Computed values

compound & symmetry & functional & result \\
\hline
GaKCl$_4$ & No. 52 & r²SCAN+rVV10 & formation energy per atom -1.79 eV/atom \\
La2Ni2Ag3 & C2/m & DFT-r2SCAN & bulk modulus K 77 GPa \\
AlZnLa & No. 74 & DFT-r2SCAN & mean La Bader volume 23.5 Å3; mean Zn Bader volume 20.7 Å3; mean Al Bader volume 20.4 Å3 \\
CsMnPuCl6 & P312 & r²SCAN+U+rVV10 shifted to the HSE06 gap & threshold energy for direct absorption of 1 per micrometer 5.68 eV; theoretical absorption onset relative to the band gap 2.08 eV; threshold energy for direct absorption of 10 per micrometer 6.41 eV; direct-transition absorption coefficient α(589 nm) 0.00 per μm; ideal solar cell efficiency for a 0.5 μm thick absorber with direct absorption only 0.1 % \\
RbRh3S5 & C2/m & DFT-HSE06 & theoretical E$_g$ 1.16 eV \\
YbCa$_2$Sb$_2$ & No. 164 & r²SCAN+rVV10 & ΔE(VB1–VB2) 0.02 eV \\
YScGa & P-62m & DFT-r2SCAN & μ_0M_s 0.19 T; electron spin polarisation at ε$_F$ 57 % \\
Ga$_6$PdCa & No. 123 & DFT-r2SCAN & interband imaginary permittivity ε″ at 3 eV 16; interband imaginary permittivity ε″ at 5 eV 5.3 \\
AlPd$_4$Mn$_3$ & No. 139 & DFT-r2SCAN & ⟨q$_{Bader}$⟩(Mn) 0.79 e; ⟨q$_{Bader}$⟩(Pd) -1.00 e; ⟨q$_{Bader}$⟩(Al) 1.65 e \\
Au$_2$Pd$_3$Ti$_3$ & No. 123 & DFT-r2SCAN & electron occupation of the 3d subshell per titanium atom 2.8; centre of gravity of the occupied Ti 3d states with respect to the Fermi energy -2.20 eV; electron occupation of the 4d subshell per palladium atom 9.2; centre of gravity of the occupied Pd 4d states with respect to the Fermi energy -3.63 eV; electron occupation of the 5d subshell per gold atom 9.6; centre of gravity of the occupied Au 5d states with respect to the Fermi energy -5.25 eV \\
C$_{28}$H$_{18}$N$_6$O$_{10}$Zn$_2$ & No. 2 & r²SCAN+rVV10 & electron effective mass m* along a direction tilted 15° from the reciprocal axis b* 1.9 m_e; m$_e$* at 9° from a 7.3 m_e \\
Ag2TiSiO5 & P4/nmm & DFT-r2SCAN & in-plane electron effective mass m*$_{ab}$ 0.57 m_e; m$_e$*[001] 0.54 m_e \\
Ca$_6$Ge$_2$NS & No. 14 & r²SCAN+rVV10 & modulus of the nitrogen nuclear quadrupole coupling e²Qq/h 0.190 MHz; highest NQR transition frequency for N 0.179 MHz; V$_{zz}$(S) 0.77 ×10²¹ V/m²; electric field gradient asymmetry η at the sulfur nucleus 0.70; modulus of the sulfur nuclear quadrupole coupling e²Qq/h 1.29 MHz; highest NQR transition frequency for S 0.694 MHz \\
Zn$_3$Au$_4$Zr$_2$ & No. 12 & DFT-r2SCAN & ⟨q$_{Bader}$⟩(Zr) 1.75 e; ⟨q$_{Bader}$⟩(Au) -1.05 e; ⟨q$_{Bader}$⟩(Zn) 0.23 e \\
Na$_2$TiB$_2$O$_6$ & No. 12 & DFT-r2SCAN & CBM effective mass 2.90 m_e \\
ZrLiCsCl$_6$ & No. 163 & r²SCAN+rVV10 & m* of holes parallel to the (001) plane 8.5 m_e; c-axis hole mass m$_h$,c 30 m_e \\
inverse Heusler GaCoFe$_2$ & - & DFT-r2SCAN & formation energy per atom -0.12 eV/atom \\
Ir$_3$Co$_3$Ta$_2$ & No. 47 & DFT-r2SCAN & free-carrier plasma frequency 3.00 eV; root-mean-square Fermi velocity 2.89 ×10⁵ m/s; ρ$_{0λ}$ product 17.5 ×10⁻¹⁶ Ω m²; ħω_p,min 1.61 eV; maximum plasma energy ħω_p 3.55 eV; ρλ product along the best axis 13.1 ×10⁻¹⁶ Ω m² \\
GdTlP$_2$S$_6$ & No. 4 & r²SCAN+rVV10 & P–S nearest-neighbor distance 1.98 Å; Gd–S nearest-neighbor distance 2.88 Å; Tl–S nearest-neighbor distance 3.12 Å \\
GaTeF & No. 58 & r²SCAN+rVV10 & elastic stiffness C11 36.5 GPa; elastic stiffness C12 13.5 GPa; elastic stiffness C13 23.6 GPa; elastic stiffness C22 43.0 GPa; elastic stiffness C23 14.6 GPa; elastic stiffness C33 87.7 GPa \\
LiAcRuH6 & P-6m2 & DFT-r2SCAN & electron DOS mass m$_{de}$ 2.3 m_e; effective conduction band density of states (300 K) 8.5e+19 cm⁻³; energy of the next conduction band above the lowest one 2.34 eV; valence-band hole effective mass 1.9 m_e; hole density-of-states effective mass 3.7 m_e; N$_v$ at 300 K 1.8e+20 cm⁻³ \\
RhAlCa$_2$O$_6$ & No. 14 & DFT-r2SCAN & bulk modulus K 188 GPa \\
Au$_3$SbS$_3$ & No. 161 & DFT-r2SCAN & r2SCAN gap without SOC 1.54 eV \\
NaSr2SbO & P4/mmm & r²SCAN+rVV10 shifted to the HSE06 gap & theoretical absorption onset relative to the band gap 0.08 eV; threshold energy for direct absorption of 10 per micrometer 2.44 eV; direct-transition absorption coefficient α(589 nm) 7.4 per μm; ideal solar cell efficiency for a 0.5 μm thick absorber with direct absorption only 28.5 % \\